Calculated properties

Formula  Space group  Case  Theory  Remark  Seebeck coefficient at 600 K (doping 1e+18 per cm³) [μV/K]  Seebeck coefficient at 600 K (doping 1e+19 per cm³) [μV/K]  Seebeck coefficient at 600 K (doping 1e+20 per cm³) [μV/K]  Seebeck coefficient at 600 K (doping 1e+21 per cm³) [μV/K]
cubic BaSnO<sub>3</sub>  -  valence-band holes  HSE06+SOC  -  812  614  416  223
RhSbO<sub>4</sub>  I4<sub>1</sub>md  n-type conduction  r2SCAN+SOC  The undoped crystal's own electrons and holes change the coefficient by 10 μV/K or more up to 10¹⁹ per cm³ at 900 K, and the second set's often at heavier doping and lower temperature too. Those values hang on the gap, and on giving electrons and holes the same relaxation time. r2SCAN usually makes a gap too narrow. HSE06 gives these bands a gap of 1.98 eV  -487  -296  -127  -88
C16H11Cl4CsO6  P-1  electrons  HSE06+SOC  -  -719  -520  -323  -130
BaSb2F12  P-1  electrons  r2SCAN+SOC  -  -555  -358  -173  -42
Cs<sub>3</sub>CdCl<sub>5</sub>  I4/mcm  valence-band holes  HSE06+SOC  The holes are so heavy that they may hop rather than move in bands, which the calculation assumes  789  590  391  188
C<sub>6</sub>H<sub>6</sub>N<sub>4</sub>O<sub>3</sub>Pb  P-1  n-type conduction  r2SCAN+SOC  The electrons are so heavy that they may hop rather than move in bands, which the calculation assumes  -756  -558  -358  -148
HoIrSi<sub>3</sub>  I4mm  valence-band holes  r2SCAN+SOC  The undoped crystal's own electrons and holes change the coefficient by 10 μV/K or more up to 10²¹ per cm³ at 300 K, up to 10²¹ at 600 K and up to 10²¹ at 900 K, and the second set's often at heavier doping and lower temperature too. Those values hang on the overlap, and on giving electrons and holes the same relaxation time. In the DFT code and without spin-orbit coupling, HSE06 gives these bands no gap  3  3  3  4
AlTaO<sub>4</sub>  C2/m  n-type conduction  HSE06+SOC  -  -693  -495  -298  -113
LaAlTeO6  P-31c  electrons  HSE06+SOC  -  -531  -335  -157  -56
Be2TeSe  I-42d  holes  r2SCAN+SOC  -  577  381  199  74
CdBe<sub>4</sub>Te<sub>5</sub>  I-4m2  valence-band holes  HSE06+SOC  -  536  343  178  62
AgScCr<sub>2</sub>O<sub>8</sub>  I-4m2  valence-band holes  r2SCAN+SOC  The undoped crystal's own electrons and holes change the coefficient by 10 μV/K or more up to 10¹⁸ per cm³ at 600 K and up to 10¹⁹ at 900 K, and the second set's often at heavier doping and lower temperature too. Those values, of which some even have their sign reversed, hang on the gap, and on giving electrons and holes the same relaxation time. r2SCAN usually makes a gap too narrow. HSE06 gives these bands a gap of 1.73 eV  650  510  315  132
orthorhombic Li<sub>2</sub>NiO<sub>2</sub>  -  valence-band holes  HSE06+SOC  -  831  632  435  244
YbMg<sub>2</sub>Bi<sub>2</sub>  P-3m1  n-type conduction  r2SCAN+SOC  The undoped crystal's own electrons and holes change the coefficient by 10 μV/K or more up to 10²⁰ per cm³ at 300 K, up to 10²⁰ at 600 K and up to 10²¹ at 900 K, and the second set's often at heavier doping and lower temperature too. Those values hang on the overlap, and on giving electrons and holes the same relaxation time. r2SCAN can close a real gap  -86  -86  -84  -62
Sr(ClO<sub>3</sub>)<sub>2</sub>  Fdd2  n-type conduction  r2SCAN+SOC  -  -742  -544  -346  -158
Ba<sub>3</sub>Zn<sub>2</sub>As<sub>4</sub>  C2/m  n-type conduction  r2SCAN+SOC  The undoped crystal's own electrons and holes change the coefficient by 10 μV/K or more up to 10²⁰ per cm³ at 300 K, up to 10²⁰ at 600 K and up to 10²⁰ at 900 K, and the second set's often at heavier doping and lower temperature too. Those values hang on the overlap, and on giving electrons and holes the same relaxation time. r2SCAN can close a real gap. HSE06 gives these bands no gap  -11  -13  -31  -23